AM05 predicts that Sr2Ag2SeTeF2 (P4mm) has a G$_{VRH}$ of 28.05 GPa, a Young's modulus E in the Hill approximation of 72.86 GPa, an elastic stiffness coefficient c$_{11}$ of 110.9 GPa, an elastic stiffness coefficient c$_{12}$ of 38.33 GPa and an elastic stiffness coefficient c$_{13}$ of 46.44 GPa.
MACE-MPA-0 (machine-learned potential) predicts that Zn$_2$OS (I$\bar{4}$2d) (-2.4% isotropic strain within the (100) plane) has an average volume per atom of 15.5 Å³/atom.
TM gives Rb$_4$KH$_5$ (R$\bar{3}$m) a ΔE$_f$ of -0.22 eV/atom.
PET-OMAD-S (machine-learned potential) gives CuAlSeTe (I2$_1$2$_1$2$_1$) a ΔE$_f$ of -0.42 eV/atom.